Crystal, System, Method, Remark, O 1s XPS binding energy shift vs. the mean over O atoms in the defect-free film [eV]
"a-InGaZnO4 (low density, 5.53 g/cc)", "O atom (neighbours Ga at 1.89 Å (which has 4 O), Zn at 1.89 Å (3 O), Zn at 2.08 Å (4 O), In at 2.28 Å (5 O); 2.64 Å from the defect) at an O vacancy holding one H (charge +1; as H on metal; the missing O was bonded to 2 In and 1 Zn; nearest metals In at 2.1 Å, In at 2.1 Å, Zn at 2.7 Å, Zn at 3.6 Å and Zn at 3.6 Å)", HSE06 ΔSCF on r²SCAN geometries, "not checked against measurements; a learned potential made the glass; without the cell's charged background, about 0.2 eV higher per unit of positive charge", 0.65